Relaxed structures from a DFT study of interstitial H near the interface of SiO2 on Si0.75Ge0.25(001) strained to Si

They can include metastable forms and reference structures, such as a clean host or a free molecule. Learned potentials proposed many of the starting structures, and made any amorphous part.

A periodic cell (Ge20H7O69Si113, charge +1), relaxed in r2SCAN:
209
Lattice="10.8886 0 0 0 10.8886 0 0.5327 0.1803 30.2467" pbc="T T T"
Si 6.964 2.148 0.12
O 2.818 8.186 0.167
O 8.524 2.587 0.307
Si 4.377 4.156 0.64
Si 1.644 7.111 0.58
Si 3.958 9.292 0.63
Si 1.29 1.242 0.68
Si 7.442 7.338 0.731
Si 9.099 9.082 0.682
Si 9.54 3.768 0.848
Si 2.843 0.02 1.943
Si 2.799 5.438 1.884
Si 8.345 5.501 1.943
Si 5.594 8.169 1.944
Si 5.709 2.761 2.038
Si 0.066 8.217 1.976
Si 0.131 2.605 2.183
Si 8.373 10.694 2.219
Si 4.241 1.373 3.293
Si 4.208 6.775 3.274
Si 1.478 9.553 3.323
Si 1.54 4.064 3.352
Si 7.014 4.148 3.374
Si 9.704 6.784 3.372
Si 6.847 9.493 3.444
Si 9.609 1.316 3.473
Si 2.92 2.737 4.714
Ge 5.544 5.432 4.741
Si 8.323 8.137 4.749
Si 2.873 8.175 4.665
Si 8.31 2.758 4.785
Ge 0.152 5.4 4.769
Ge 0.119 10.805 4.824
Ge 5.518 10.901 4.799
Ge 1.519 1.391 6.137
Ge 1.543 6.829 6.134
Si 4.157 9.497 6.149
Ge 6.942 1.399 6.178
Si 4.213 4.064 6.163
Si 9.67 4.053 6.184
Ge 6.939 6.811 6.167
Si 9.617 9.47 6.194
Si 2.881 5.436 7.543
Si 8.312 5.412 7.54
Si 11.019 8.147 7.544
Si 5.545 8.185 7.539
Si 2.841 10.864 7.537
Si 0.138 2.719 7.562
Si 5.563 2.747 7.563
Si 8.301 10.878 7.556
Si 4.186 1.375 8.874
Si 9.65 1.361 8.923
Si 1.523 4.064 8.898
Si 6.959 4.069 8.919
Si 4.209 6.819 8.919
Si 9.657 6.785 8.888
Si 1.486 9.507 8.902
Si 6.921 9.526 8.9
Si 8.3 8.155 10.231
Si 2.888 2.733 10.281
Si 8.311 2.733 10.308
Ge 5.58 5.43 10.304
Ge 11.014 5.397 10.281
Si 2.858 8.189 10.29
Ge 5.528 10.902 10.276
Ge 11.003 10.853 10.31
Ge 1.541 1.365 11.692
Ge 6.895 1.406 11.714
Si 4.224 4.06 11.706
Si 9.665 4.056 11.715
Ge 1.52 6.784 11.687
Ge 6.984 6.823 11.709
Si 9.601 9.464 11.657
Si 4.173 9.559 11.694
Si 10.942 8.096 13.021
Si 5.564 8.229 13.012
Si 8.227 10.814 12.998
Si 11.047 2.712 13.063
Si 2.918 5.424 13.083
Si 8.343 5.423 13.109
Si 2.866 10.897 13.147
Si 5.544 2.776 13.174
Si 9.61 1.28 14.26
Si 1.427 9.423 14.326
Si 1.562 4.049 14.424
Si 4.276 6.878 14.385
Si 6.887 9.519 14.444
Si 6.984 4.129 14.517
Si 9.654 6.792 14.514
Si 4.192 1.412 14.572
Si 10.904 10.746 15.597
Si 8.382 2.644 15.713
Si 2.813 8.152 15.712
Ge 11.098 5.404 15.833
Si 8.28 8.212 15.819
Ge 5.779 5.736 15.858
Ge 5.586 10.911 15.918
Si 3.035 2.967 15.96
O 1.079 0.893 16.293
Si 10.084 3.61 16.996
Si 4.217 4.596 17.098
Si 1.822 6.57 17.137
Si 3.961 9.608 17.106
Si 9.428 9.751 17.112
Si 7.306 1.157 17.167
Si 0.818 1.997 17.454
O 2.326 2.615 17.456
Ge 6.947 7.178 17.515
O 3.036 5.601 17.659
O 8.376 10.899 17.66
H 3.027 10.536 17.801
O 5.027 3.975 18.363
H 9.648 3.979 18.354
O 10.004 8.965 18.431
O 6.811 2.008 18.465
O 1.115 7.216 18.45
Si 5.346 8.566 18.625
O 11.212 1.189 18.765
Si 6.329 3.406 19.127
O 7.556 4.474 19.16
O 9.603 6.415 19.196
Si 10.643 7.671 19.186
Si 8.023 6.025 19.392
O 5.94 9.861 19.464
O 4.764 7.532 19.767
Si 10.93 1.235 20.355
O 5.855 3.115 20.626
O 9.339 1.178 20.715
O 11.05 8.138 20.678
O 0.678 2.612 20.879
O 4.653 0.796 21.031
O 7.758 6.335 20.977
Si 5.646 10.415 20.966
O 0.712 10.781 20.984
O 3.264 2.983 21.244
Si 4.57 7.672 21.376
Si 4.718 2.352 21.479
O 1.589 4.977 21.633
Si 10.944 9.444 21.628
O 7.047 10.899 21.584
O 3.044 7.275 21.729
Si 8.604 0.26 21.844
Si 1.782 3.356 21.786
O 4.943 9.2 21.787
O 9.364 9.72 21.881
O 5.526 6.668 22.199
Si 7.023 6.111 22.41
Si 2.336 6.078 22.554
O 7.005 4.551 22.867
O 5.209 2.539 23.015
O 0.798 9.167 23.028
O 8.752 0.987 23.274
O 1.512 2.828 23.288
O 3.483 5.246 23.342
O 7.701 6.964 23.61
O 1.359 6.694 23.679
Si 6.216 3.51 23.837
H 1.984 3.225 24.027
Si 0.67 8.059 24.192
O 10.023 7.734 24.484
Si 8.102 1.217 24.724
O 7.213 2.568 24.694
O 5.364 4.387 24.903
Si 3.934 5.126 24.876
Si 8.587 7.213 24.937
O 7.206 10.803 25.14
O 2.775 4.193 25.538
O 1.339 8.612 25.541
O 4.037 6.582 25.56
O 9.329 1.443 25.757
O 8.732 5.809 25.755
O 7.965 8.36 25.911
O 5.445 8.839 25.937
Si 6.896 9.556 26.134
H 2.812 10.612 26.062
O 0.765 2.703 26.4
Si 4.543 7.678 26.639
Si 2.145 9.451 26.659
Si 2.057 3.567 26.837
Si 10.162 2.245 26.873
O 9.351 3.608 27.249
Si 8.965 5.191 27.23
O 3.259 8.428 27.286
O 3.132 2.608 27.576
O 6.942 10.187 27.639
O 5.267 4.174 27.67
O 1.659 4.799 27.801
O 5.4 6.858 27.758
O 1.119 9.984 27.803
O 10.182 6.022 27.944
O 10.354 1.202 28.113
O 5.403 1.466 28.086
O 7.595 5.384 28.067
Si 4.565 2.838 28.282
Si 6.008 5.471 28.329
Si 6.188 0.198 28.742
Si 0.607 5.542 28.767
Si 11.015 10.774 28.797
H 7.005 3.201 29.289
O 9.897 9.73 29.371
O 1.394 6.763 29.485
H 7.674 7.302 29.547
O 5.132 10.146 29.532
O 7.289 0.803 29.794
H 2.319 2.322 29.886
O 4.346 3.177 29.863
O 10.998 4.473 29.866
O 5.729 5.415 29.943
O 0.893 0.31 30.159

A periodic cell (Ge20H7O69Si113, charge -1), relaxed in r2SCAN:
209
Lattice="10.8886 0 0 0 10.8886 0 0.5327 0.1803 30.2467" pbc="T T T"
O 8.554 2.653 0.224
O 2.8 8.202 0.19
Si 7.083 1.865 0.367
Si 1.623 7.131 0.613
Si 3.937 9.313 0.637
Si 1.285 1.283 0.728
Si 4.378 4.166 0.672
Si 7.466 7.4 0.776
Si 9.092 9.19 0.79
Si 9.54 3.783 0.855
Si 2.784 5.454 1.867
Si 2.847 0.053 1.975
Si 8.15 0.136 1.966
Si 5.686 2.797 2.045
Si 8.345 5.524 1.952
Si 0.059 8.248 1.965
Si 5.592 8.221 1.954
Si 0.083 2.607 2.232
Si 4.238 1.424 3.325
Si 1.525 4.08 3.35
Si 4.206 6.797 3.264
Si 1.476 9.566 3.339
Si 7.012 4.158 3.383
Si 9.703 6.817 3.373
Si 6.896 9.61 3.359
Si 9.569 1.254 3.473
Si 2.901 2.768 4.724
Ge 5.55 5.459 4.732
Si 2.877 8.19 4.657
Si 8.296 8.214 4.687
Si 8.326 2.76 4.761
Ge 0.142 5.422 4.764
Ge 0.113 10.84 4.816
Ge 5.527 10.911 4.774
Ge 1.517 1.403 6.138
Ge 1.542 6.846 6.128
Ge 6.951 6.863 6.133
Si 4.164 9.519 6.137
Ge 6.938 1.422 6.163
Si 4.213 4.092 6.158
Si 9.661 4.067 6.174
Si 9.618 9.486 6.177
Si 5.562 2.765 7.549
Si 8.304 5.444 7.512
Si 2.879 5.457 7.535
Si 5.549 8.206 7.523
Si 11.008 8.165 7.526
Si 2.846 10.887 7.525
Si 8.3 10.895 7.534
Si 11.019 2.735 7.551
Si 4.191 1.39 8.866
Si 9.644 1.376 8.911
Si 1.522 4.076 8.887
Si 6.96 4.093 8.898
Si 4.213 6.84 8.906
Si 9.657 6.799 8.876
Si 1.484 9.522 8.883
Si 6.925 9.545 8.889
Si 8.302 8.169 10.216
Si 2.889 2.746 10.268
Si 8.308 2.752 10.29
Ge 5.579 5.444 10.288
Ge 11.009 5.408 10.266
Si 2.856 8.207 10.272
Ge 5.53 10.916 10.265
Ge 11 10.865 10.293
Si 9.602 9.477 11.645
Ge 1.54 1.375 11.677
Ge 6.898 1.42 11.7
Si 4.225 4.072 11.694
Si 9.665 4.067 11.703
Ge 1.519 6.795 11.67
Ge 6.984 6.836 11.694
Si 4.173 9.572 11.68
Si 11.046 2.72 13.049
Si 10.943 8.105 13.008
Si 5.562 8.239 12.996
Si 8.23 10.826 12.988
Si 2.916 5.435 13.068
Si 8.341 5.433 13.095
Si 2.864 10.907 13.134
Si 5.542 2.784 13.162
Si 9.614 1.289 14.254
Si 1.426 9.432 14.316
Si 1.561 4.057 14.41
Si 4.274 6.889 14.373
Si 6.885 9.527 14.43
Si 6.984 4.134 14.503
Si 9.654 6.799 14.5
Si 4.19 1.419 14.563
Si 10.903 10.749 15.589
Si 8.38 2.65 15.706
Si 2.811 8.16 15.705
Ge 11.096 5.408 15.821
Ge 5.774 5.739 15.842
Si 8.276 8.216 15.806
Si 3.03 2.972 15.946
Ge 5.584 10.914 15.909
O 1.08 0.88 16.311
Si 10.084 3.612 16.987
Si 4.213 4.601 17.081
Si 1.82 6.573 17.123
Si 3.966 9.606 17.105
Si 9.423 9.752 17.097
Si 7.304 1.157 17.154
Si 0.818 2.001 17.452
O 2.325 2.622 17.45
Ge 6.945 7.174 17.503
O 3.035 5.605 17.654
O 8.376 10.902 17.657
H 3.038 10.529 17.817
O 5.021 3.975 18.351
H 9.658 3.978 18.35
O 1.112 7.214 18.443
O 9.999 8.965 18.422
O 6.805 2.003 18.46
Si 5.352 8.557 18.62
O 0.33 1.205 18.776
Si 6.321 3.403 19.112
O 7.552 4.468 19.15
O 9.598 6.414 19.192
Si 10.638 7.67 19.172
Si 8.016 6.021 19.382
O 5.952 9.848 19.467
O 4.775 7.526 19.772
Si 10.927 1.234 20.362
O 5.842 3.114 20.613
O 9.335 1.173 20.715
O 11.048 8.134 20.666
O 0.669 2.606 20.905
O 4.652 0.789 21.011
O 7.757 6.314 20.972
Si 5.648 10.409 20.962
O 0.704 10.774 20.986
O 3.255 2.966 21.243
Si 4.581 7.664 21.381
Si 4.715 2.343 21.47
O 1.592 4.967 21.644
Si 10.935 9.432 21.625
O 7.042 10.904 21.587
O 3.057 7.256 21.731
Si 8.602 0.254 21.847
Si 1.782 3.347 21.805
O 4.942 9.197 21.786
O 9.351 9.707 21.863
O 5.542 6.672 22.209
Si 7.034 6.092 22.414
Si 2.347 6.065 22.567
O 6.996 4.53 22.859
O 5.211 2.518 23.002
O 0.782 9.152 23.024
O 8.769 0.971 23.275
O 1.522 2.816 23.303
O 3.488 5.222 23.345
O 7.742 6.929 23.602
O 1.37 6.693 23.679
Si 6.214 3.486 23.837
H 1.971 3.213 24.059
Si 0.679 8.055 24.207
O 10.039 7.714 24.507
Si 8.11 1.192 24.731
O 7.216 2.541 24.675
O 5.357 4.356 24.897
Si 3.922 5.087 24.892
Si 8.6 7.186 24.954
O 7.205 10.772 25.104
O 2.758 4.15 25.529
O 1.372 8.627 25.527
O 4.008 6.541 25.567
O 9.332 1.429 25.758
O 8.737 5.791 25.775
O 5.432 8.775 25.846
O 7.957 8.346 25.887
Si 6.86 9.523 26.098
H 2.83 10.609 26.098
O 0.767 2.685 26.416
Si 4.549 7.643 26.629
Si 2.159 9.445 26.686
Si 10.164 2.222 26.896
Si 2.054 3.556 26.866
O 9.356 3.592 27.236
Si 8.974 5.173 27.262
O 3.277 8.409 27.278
O 3.138 2.619 27.6
O 6.84 10.14 27.586
O 5.282 4.163 27.673
O 5.432 6.836 27.724
O 1.655 4.816 27.787
O 1.111 9.954 27.807
O 10.193 6.007 27.954
O 10.358 1.166 28.107
O 5.373 1.45 28.059
O 7.607 5.37 28.087
Si 4.581 2.836 28.317
Si 6.021 5.451 28.354
Si 6.134 11.056 28.722
Si 0.627 5.558 28.792
Si 11.027 10.756 28.831
O 9.927 9.73 29.428
O 1.411 6.792 29.476
O 5.037 10.14 29.489
H 6.968 2.955 29.572
H 7.711 7.351 29.587
O 7.278 0.655 29.733
O 4.337 3.196 29.877
O 11.051 4.501 29.905
O 5.715 5.43 29.949
H 2.313 2.403 29.969
O 0.963 0.341 30.132

A periodic cell (Ge20H7O69Si113, net moment 1 μB), relaxed in HSE06:
209
Lattice="10.8886 0 0 0 10.8886 0 0.5327 0.1803 30.2467" pbc="T T T"
Si 6.964 2.154 0.144
O 2.835 8.184 0.193
O 8.517 2.629 0.285
Si 1.655 7.115 0.614
Si 1.296 1.247 0.718
Si 4.381 4.172 0.668
Si 3.964 9.294 0.664
Si 7.467 7.363 0.785
Si 9.118 9.12 0.754
Si 9.538 3.776 0.876
Si 2.798 5.441 1.891
Si 2.841 0.014 1.979
Si 5.708 2.783 2.037
Si 8.354 5.509 1.978
Si 0.082 8.221 1.974
Si 5.599 8.175 1.976
Si 0.103 2.586 2.212
Si 8.265 10.794 2.159
Si 4.251 1.382 3.302
Si 4.21 6.771 3.289
Si 1.536 4.053 3.353
Si 7.023 4.143 3.393
Si 9.72 6.797 3.387
Si 1.478 9.543 3.354
Si 9.598 1.275 3.5
Si 6.866 9.496 3.456
Si 2.923 2.739 4.714
Ge 5.548 5.428 4.747
Si 8.315 8.146 4.744
Si 2.878 8.169 4.672
Si 8.322 2.748 4.782
Ge 0.157 5.396 4.771
Ge 0.118 10.813 4.834
Ge 5.522 10.893 4.794
Ge 1.535 1.381 6.141
Ge 1.549 6.822 6.141
Ge 6.944 1.396 6.176
Si 9.673 4.045 6.185
Si 4.215 4.06 6.167
Ge 6.955 6.806 6.169
Si 4.162 9.494 6.152
Si 9.622 9.463 6.198
Si 2.886 5.43 7.543
Si 8.316 5.402 7.537
Si 11.016 8.141 7.538
Si 5.553 8.181 7.531
Si 2.85 10.86 7.537
Si 8.305 10.872 7.547
Si 0.143 2.713 7.553
Si 5.566 2.74 7.558
Si 4.194 1.368 8.871
Si 9.652 1.357 8.912
Si 1.526 4.056 8.892
Si 6.964 4.06 8.911
Si 4.215 6.818 8.911
Si 9.66 6.778 8.882
Si 1.488 9.499 8.891
Si 6.927 9.522 8.893
Si 8.304 8.149 10.216
Si 2.893 2.727 10.267
Si 8.314 2.726 10.296
Ge 5.584 5.425 10.289
Ge 11.015 5.392 10.269
Si 2.859 8.186 10.276
Ge 11.004 10.846 10.294
Ge 5.534 10.897 10.268
Si 9.603 9.459 11.641
Ge 1.544 1.358 11.675
Ge 6.9 1.4 11.707
Si 4.227 4.054 11.689
Si 9.665 4.051 11.7
Ge 1.522 6.78 11.677
Ge 6.985 6.82 11.694
Si 4.171 9.555 11.679
Si 11.047 2.707 13.039
Si 10.942 8.096 13.006
Si 5.56 8.224 12.991
Si 8.233 10.803 12.985
Si 2.923 5.417 13.064
Si 8.343 5.418 13.089
Si 2.867 10.891 13.13
Si 5.541 2.771 13.158
Si 9.618 1.276 14.238
Si 1.427 9.423 14.314
Si 1.561 4.043 14.396
Si 4.274 6.875 14.365
Si 6.881 9.512 14.421
Si 6.981 4.125 14.492
Si 9.647 6.791 14.489
Si 4.187 1.407 14.554
Si 10.899 10.742 15.58
Si 8.38 2.637 15.677
Si 2.814 8.146 15.694
Ge 11.097 5.401 15.794
Ge 5.777 5.732 15.835
Si 8.263 8.2 15.796
Si 3.021 2.96 15.935
Ge 5.584 10.904 15.895
O 1.062 0.865 16.321
Si 10.076 3.611 16.954
Si 7.306 1.155 17.133
Si 4.208 4.589 17.068
Si 1.818 6.561 17.108
Si 3.965 9.599 17.09
Si 9.412 9.741 17.072
Si 0.806 2.004 17.441
O 2.313 2.617 17.43
Ge 6.937 7.169 17.505
O 3.029 5.593 17.632
O 8.372 10.896 17.626
H 3.032 10.525 17.785
O 5.027 3.971 18.331
H 9.63 3.993 18.304
O 6.814 2.015 18.428
O 1.1 7.201 18.419
O 9.994 8.949 18.384
Si 5.341 8.563 18.62
O 11.198 1.247 18.779
Si 6.322 3.402 19.097
O 7.548 4.47 19.153
O 9.594 6.417 19.192
Si 10.634 7.67 19.151
Si 8.017 6.019 19.386
O 5.929 9.857 19.461
O 4.764 7.538 19.772
Si 10.92 1.261 20.365
O 5.836 3.103 20.591
O 11.05 8.159 20.633
O 9.333 1.2 20.733
O 0.668 2.623 20.916
O 4.645 0.792 21.021
O 7.76 6.319 20.974
Si 5.64 10.416 20.958
O 0.699 10.795 20.967
O 3.255 2.977 21.244
Si 4.579 7.677 21.379
Si 4.712 2.348 21.461
Si 10.932 9.452 21.593
O 7.041 10.905 21.568
O 1.597 4.976 21.661
O 3.059 7.268 21.735
Si 8.596 0.26 21.839
Si 1.786 3.357 21.809
O 4.94 9.207 21.786
O 9.352 9.72 21.838
O 5.548 6.693 22.205
Si 7.037 6.113 22.413
Si 2.342 6.086 22.571
O 6.989 4.555 22.867
O 5.212 2.538 22.989
O 0.774 9.171 22.994
O 8.746 0.95 23.283
O 1.534 2.822 23.307
O 3.481 5.261 23.366
O 7.74 6.947 23.608
O 1.355 6.72 23.671
Si 6.206 3.503 23.827
H 1.98 3.229 24.054
Si 0.67 8.088 24.182
O 10.032 7.761 24.507
Si 8.099 1.212 24.729
O 7.21 2.56 24.664
O 5.346 4.357 24.899
Si 3.929 5.117 24.899
Si 8.599 7.224 24.95
O 7.198 10.811 25.159
O 1.368 8.668 25.496
O 2.761 4.198 25.553
O 4.051 6.569 25.576
O 9.327 1.467 25.748
O 8.756 5.833 25.779
O 7.951 8.373 25.898
O 5.437 8.834 25.941
Si 6.879 9.561 26.147
H 2.821 10.642 26.115
O 0.763 2.707 26.416
Si 4.539 7.675 26.653
Si 2.139 9.467 26.668
Si 10.158 2.249 26.882
Si 2.047 3.577 26.862
O 9.352 3.618 27.244
Si 8.97 5.201 27.253
O 3.244 8.423 27.273
O 3.128 2.633 27.599
O 6.905 10.19 27.645
O 5.269 4.183 27.681
O 1.637 4.809 27.811
O 5.396 6.861 27.768
O 1.081 9.964 27.788
O 10.18 6.02 27.982
O 10.342 1.188 28.097
O 5.377 1.47 28.094
O 7.59 5.395 28.064
Si 4.565 2.854 28.307
Si 6.007 5.476 28.351
Si 6.172 0.212 28.759
Si 0.61 5.552 28.805
Si 11.01 10.773 28.809
H 6.981 3.209 29.319
O 9.906 9.751 29.423
O 1.413 6.764 29.508
H 7.708 7.303 29.602
O 5.132 10.165 29.569
O 7.289 0.828 29.768
O 4.352 3.199 29.878
O 11.013 4.491 29.908
H 2.367 2.358 29.976
O 5.727 5.428 29.954
O 0.944 0.341 30.117
